Mg3Pt12Bi [P4/mmm] | DFT (r2SCAN) | ε2 at 0.5 eV excluding the intraband (Drude) term: 66 | ε2 at 0.75 eV excluding the intraband (Drude) term: 35 | ε2 at 1 eV excluding the intraband (Drude) term: 34 | ε2 at 1.25 eV excluding the intraband (Drude) term: 39 | ε2 at 1.5 eV excluding the intraband (Drude) term: 44 | ε2 at 2 eV excluding the intraband (Drude) term: 32
AuLa4Rh3 [Pmm2] | DFT (r2SCAN) | ratio of absorption cross-section to particle volume for a small sphere suspended in water at wavelengths of 400 to 700 nm: 14 μm²/μm³ | ratio of absorption cross-section to particle volume for a small sphere suspended in water at wavelengths of 700 to 1350 nm: 5.1 μm²/μm³
CuCr2O4H [P-6m2] | r²SCAN+U | formation energy per atom: -1.82 eV per atom
PdPt9Ti2 [P4/mmm] | DFT (r2SCAN) | free-carrier plasma energy without interband screening: 4.35 eV | lowest principal unscreened plasma frequency: 3.13 eV | quasi-static Q_LSPR (−ε1/ε2) at 633 nm: 0.08 | fraction of incident sunlight absorbed by an opaque specimen: 33 % | visible light transmittance of a 10 nm film: 11 % | spectral width of the hyperbolic regime: 0.00 eV
Ni2PdS4 [Fd-3m] | DFT (r2SCAN) | quadrupole asymmetry parameter for sulfur: 0.00 | abs(CQ) for S: 2.72 MHz | position of the highest-frequency peak in the sulfur NQR spectrum: 1.36 MHz
Bi2Cu2O4S2Zr [I4/mmm] | DFT (r2SCAN) | average partial charge on bismuth by Bader partitioning: 1.83 e | average partial charge on copper by Bader partitioning: 0.46 e | average partial charge on zirconium by Bader partitioning: 2.72 e | average partial charge on oxygen by Bader partitioning: -1.30 e | average partial charge on sulfur by Bader partitioning: -1.04 e
Cu2Pd4Pt5 [C2/m] | DFT (r2SCAN) | formation energy per atom: -0.08 eV per atom
InMnS5Sn2 [P21], 119Sn Mössbauer parameters | r²SCAN+rVV10 | mean IS (vs. CaSnO3 or SnO2): 2.95 mm/s
Al2GaSe6Sn [C2/c] | r²SCAN+rVV10 | single-crystal elastic constant C11: 21.9 GPa | single-crystal elastic constant C12: 6.8 GPa | single-crystal elastic constant C13: 13.0 GPa | single-crystal elastic constant C22: 42.9 GPa | single-crystal elastic constant C23: 19.9 GPa | single-crystal elastic constant C33: 45.5 GPa
Ag2Al3Zn3 [C2/m] | DFT (r2SCAN) | spectral width of the hyperbolic regime: 0.00 eV | average interband ε₂ between 800 and 2500 nm: 56
BCaGa2Ru2 [P4/mmm] | DFT (r2SCAN) | ρλ product along the least favorable axis: 18.0 ×10⁻¹⁶ Ω m²
NbZn7 [Fm-3m] | DFT (r2SCAN) | V/N: 14.9 Å^3/atom